According to r2SCAN, Cu (copper) (NSP calculation) has a formation energy of 0.00 eV/atom.
According to r2SCAN, hexagonal Hf$_2$BiN (P6$_3$/mmc) has a net magnetization of 0.00 Bohr magnetons per atom.
At the r2SCAN+rVV10 level, orthorhombic Co$_2$CuSnGe (Pmma) shows a ρ$_{calc}$ of 9.00 g cm⁻³, an energy relative to competing phases of 37 meV per atom, a crystal binding energy relative to isolated atoms of 4.35 eV/atom and a D(E$_F$) of 0.44 per eV per atom.
At the r2SCAN level, tetragonal Pd$_5$Be$_4$Zn (P4/mmm) shows an average energy of a set of vacancies of 0.95 eV.